Formula & Symmetry & Case & Method & Remark & Result & lab value \\
\hline
half-Heusler TiCoSb & F-43m & (110) surface, 10.4 Å film & PBEsol & - & calculated smallest valence-to-conduction band gap at the same k-point 0.233 eV & - \\
Sn3Si7C2 & Cm & - & PBEsol & - & near-Fermi-level density of states (DOS, window half-width ≈ 0.4 eV) 0.245 states/eV per atom & - \\
Ni₃Pd₂ & - & film, in (100) orientation,, roughly 7 Å in thickness, corresponding to a {211} face of the cubic parent & PBEsol & - & near-Fermi-level density of states (DOS, window half-width ≈ 0.2 eV) 1.696 states/eV per atom; degree of spin polarisation around E_F -80.52 %; maximum atom-resolved spin moment 0.882 μB & - \\
GeSi5 & I-4m2 & neutral Cu interstitial, 30-atom cell, Ge-rich & MACE-MPA-0 (machine-learned potential) & - & formation energy 1.2 eV & - \\
As & - & substitutional Se in a sheet, +2% in-plane biaxial strain, 1 in 32 substituted & HSE06+D3(BJ) & doubtful & total spin magnetic moment of the cell 1 μB & - \\
hexagonal close-packed Rh & - & (10-11) facet, thickness t = 6.2 Å & RPBE & - & E_vac − E_F 4.9 eV & Rh (Fm-3m): work function 4.58 eV (carefully out-gassed surface, thermionic emission) \\
PtHfSi & #62 & Ag atom occupying a Pt lattice site, on 1 of 8 sublattice sites & PBE & - & substitutional energy 2.3 eV & - \\
theta-Al₂O₃ & - & (001) facet, thickness t = 5.5 Å & LDA & - & EA 4.0 eV & Al2O3 (phase not stated): electron affinity 1 eV \\
RuLuB₄ & #55 & C atom occupying a B lattice site (site 1 of 4), x_C = 3.12% & r2SCAN & - & near-Fermi-level density of states (DOS, window half-width ≈ 0.4 eV) 0.194 states/eV per atom & - \\
CuPt-ordered Ga2PAs & R3m & (11-20) surface, 6.0 Å film & RPBE & doubtful: it includes the strain energy of another functional's geometry & E_surf 0.6 J/m2 & - \\
Pt₂GeSi & - & film, in (010) orientation,, slab thickness of about 12 Å, indexed in the ordered cell, Ge atoms nearest the surface replaced with Pb & PBE & - & E_vac − E_F 4.1 eV & - \\
ZnNi₄Zr & #216 & Ti atom occupying a Zr lattice site, on 1 of 4 sublattice sites & MACE-MPA-0 (machine-learned potential) & - & substitutional energy 0.7 eV & - \\
rhombohedral LaOF & R-3m & (11-20) surface, 4.0 Å film & PBE & doubtful: it includes the strain energy of another functional's geometry & E_surf 0.7 J/m2 & - \\
In3AlO6 & R3 & Pb substituting for Al, 1 in 4 & PBEsol & doubtful & total spin magnetic moment of the cell 0.481 μB; maximum atom-resolved spin moment 0.055 μB & - \\
GeSi₅N₈ & #6 & neutral missing N atom (site 1 of 8), calculated in a cell of 28 atoms & PBE & - & avg. 1NN radial relaxation around the defect (+ outward, − inward) -0.098 Å; greatest distance moved by any host atom 0.440 Å & - \\
CdMgZn2Te4 & Pm & - & PBEsol & - & conduction-band effective mass 0.10 m_0 & - \\